DFT results

the gas-phase reaction Mo(CO)5 + B(OH)(OSiH3)2 → MoH(OB(OSiH3)2)(CO)5 (second reactant: a molecular model of boron's hydroxyl; surface modeled: silica) was studied in transition-state theory with Eckart tunneling on ωB97M-V//ωB97X-D3(BJ) (remark: not checked against measurements), where its log10 of the fraction of collisions leading to reaction at 100 °C (high-pressure limit) equals -16.1, its log10 of the fraction of collisions leading to reaction at 200 °C (high-pressure limit) equals -14.0, its log10 of the fraction of collisions leading to reaction at 300 °C (high-pressure limit) equals -12.6 and its log10 of the fraction of collisions leading to reaction at 400 °C (high-pressure limit) equals -11.6.
Within PBE0-D3(BJ) on a saddle from the learned potential OrbMol-v2, the gas-phase reaction between TiCl<sub>4</sub> and SiF<sub>2</sub> yielding the insertion product Ti(SiClF<sub>2</sub>)Cl<sub>3</sub> (remark: not checked against measurements; DFT didn't confirm this saddle) is found to have a singlet TS electronic energy with respect to the isolated reactants of -14.2 kJ/mol.
The point defect In<sub>i</sub> in ferroelectric orthorhombic hafnium(IV) oxide (in the lowest form on its migration path) was studied in HSE (remark: depends on the cell's size; not checked against measurements), where its Ω<sub>rel</sub> for q = +3 with E<sub>F</sub> at the valence-band maximum equals 27.5 Å³ and its relaxation volume (charge state +3, electron reservoir at the CBM) equals 31.7 Å³.
Within r²SCAN on HSE06 geometries, C on N's site next to a vacancy of N in wurtzite AlN (space group P63mc) (charge +1, spin 1/2, about Cs symmetry, nucleus: Al with 3 N at 1.83 to 1.85 Å, with the most spin, mean of 2 alike) (remark: the isotropic part lacks core polarization) is found to have a ²⁷Al isotropic hyperfine coupling constant of 65.8 MHz and a ²⁷Al dipolar hyperfine coupling b (A<sub>∥</sub> = a<sub>iso</sub> + 2b) of 12.3 MHz.
Within ωB97M-V//ωB97X-D3(BJ), gaseous AlBr (name: aluminium monobromide) is found to have an Al 3p character of the added electron's orbital in the geometry-optimised anion of 93 %, a Br 4p character of the added electron's orbital in the geometry-optimised anion of 5 % and an rms radius of the added electron's orbital at the anion equilibrium geometry of 2.8 Å.
the oxidation of the Ge–Si bond in the SiGe cluster model Ge(SiH<sub>3</sub>)(OH)<sub>2</sub>-SiH<sub>3</sub> by HOCl in aqueous solution (3 further explicit waters, etchant at 1 mol/L, multistep oxidation) was studied in ωB97M-V/SMD//B3LYP-D4 (remark: this method missed its lab check), where its E<sub>el</sub>(reactant complex) − E<sub>el</sub>(separated reactants) equals -44.0 kJ/mol, its TS1 electronic energy relative to infinitely separated reactants (Si-O bond forming, 2 H transfers) equals 14.6 kJ/mol, its electronic energy of the first intermediate relative to the separated reactants (with the bond whole) equals -11.6 kJ/mol, its second-step (H transfer) transition-state electronic energy relative to the reactants at infinite separation equals -11.3 kJ/mol, its electronic energy of the second intermediate relative to the separated reactants (with the bond whole) equals -28.2 kJ/mol and its electronic energy of the third transition state relative to the separated reactants (Ge-O forms, Ge-Si breaks and O-Cl breaks) equals 2.9 kJ/mol.
An O atom (bonded to 1 In, 1 Ga and 1 Zn; 2.88 Å from the defect) at an O vacancy holding one H (charge -1; as H on metal; the missing O was bonded to 1 In, 1 Ga and 1 Zn; nearest metals Ga at 1.7 Å, Zn at 1.9 Å, Zn at 2.9 Å, In at 3.2 Å and In at 3.6 Å) in reduced-density amorphous InGaZnO<sub>4</sub> (ρ = 5.24 g cm⁻³) was studied in HSE06 on r²SCAN geometries (remark: such values missed their lab check; a learned potential made the glass; it may ionize in a larger cell; metals trap two of the electrons, and in HSE06 such forms are almost never as stable as charge +1), where its C_Q (e²qQ/h) of ¹⁷O equals 5.34 MHz.
non-polar orthorhombic (Pbcn) HfO2 with Sc on 12.5% of the cation sites and F on 6.25% of the anion sites (stress-free, one quasi-random Hf28Sc4O60F4 cell) was studied in DFT-LDA (remark: not checked against measurements), where its energy above the polar orthorhombic phase (Pca2_1) equals 126.7 meV per formula unit.
Within HSE, a Si atom (bonded to 1 O at 1.68 Å and 2 Si at 2.40 Å; 2.5 Å from the defect's centre; 1.3 Å into the Si from the interface) at a regular Si-Si bond with added F (charge -1; 1.2 Å into the Si from the interface) in a stack of nitrided Si(001)/SiO<sub>2</sub> stack (remark: one small model of the interface; atoms move off their sites) is found to have an IAO atomic charge of silicon in the electronic ground state of 0.37 e.
A Si atom (in Cl2HOSi; bonded to O and 2 Cl, and to O of the surface) of the adsorbed product of the step O-SiCl3* + H2O → O-SiCl2(OH)* + HCl (earlier: SiCl4 binds at O-H and loses Cl as HCl) on hydroxylated α-cristobalite SiO<sub>2</sub>(101) (single silanols, 4.9 OH/nm²) (coverage 0.61 per nm²) was studied in HSE06 ΔSCF on r²SCAN+rVV10 geometries (remark: not checked against measurements; the product may have lower forms), where its Si 2p3/2 BE shift from Si with 4 bonded Cl neighbors in SiCl<sub>4</sub> vapor equals -1.11 eV.
aqueous [Ti(NO2)(OH)3(H2O)] (distorted octahedral, singlet, ligand bound by 2 O; ligand, in any protonation state: nitrite) was studied in B3LYP-D4/C-PCM with no outer waters, where its minimum Ti–O_ligand bond length equals 2.232 Å, its longest bond length from Ti to the ligand's O equals 2.310 Å, its shortest titanium–hydroxide bond length equals 1.802 Å, its d<sub>max</sub>(Ti–OH) equals 1.822 Å and its Ti–O distance to the aqua ligand equals 2.200 Å.
magnesium-doped wurtzite ZnO (50% of cation sites) ((0001) film at -2% biaxial strain, one quasi-random Zn24Mg24O48 cell) was studied in DFT-LDA (remark: the same calculation in r2SCAN+rVV10 missed its lab check), where its ε∞ (E ⊥ c) equals 3.66 and its electronic dielectric constant along [0001] equals 3.78.
the second transition state in the aqueous cleavage of the Si-N bond of Si(NHSiH3)3-NH2 (a cluster model of silicon nitride) by water (helped by H3PO4) (3 further explicit waters, etchant at 1 mol/L, associative path; at this point: 2 H transfers) was studied in ωB97M-V/SMD//B3LYP-D4, where its Wiberg bond index of the Si–N bond to the leaving group equals 0.41, its IAO charge on the central Si atom equals 1.70 e and its partial charge on the leaving nitrogen from intrinsic atomic orbital analysis equals -0.76 e.
Within ωB97M(2)//PBE0-D3(BJ), the gas-phase reaction TiF4 + SiH4 → TiHF3 + SiH3F (remark: not checked against measurements) is found to have a single-step enthalpy barrier at 298 K from separated reactants of 110.3 kJ/mol.
Mn on Ga's site at the Ga core of the 30° Shockley partial in gallium monoarsenide (space group F-43m) (Burgers vector 1/6⟨112⟩, line along ⟨110⟩, glide plane (111), core structure: glide set, with its core atoms paired along the line, one defect per 16.0 Å of line) was studied in r²SCAN (remark: this method missed its lab check in Si), where its E<sub>b</sub> to the dislocation (q = 0, E<sub>b</sub> > 0 attractive) equals 0.47 eV.
Within r²SCAN+rVV10, the reaction Si-H* + HfCl4 → Si-HfCl3* + HCl on hydrogen-terminated 4H-SiC(0001) surface with one H bonded to each topmost Si (0.98 nm² cell) (remark: not checked against measurements; on the hexagonally stacked one of this polytype's two terraces) is found to have a ΔE<sub>rxn</sub> (separated reactants → adsorbed products) of 2.02 eV, a ΔE, separated reactants → separated products of 2.22 eV and an energy required to desorb the gaseous product of 0.20 eV.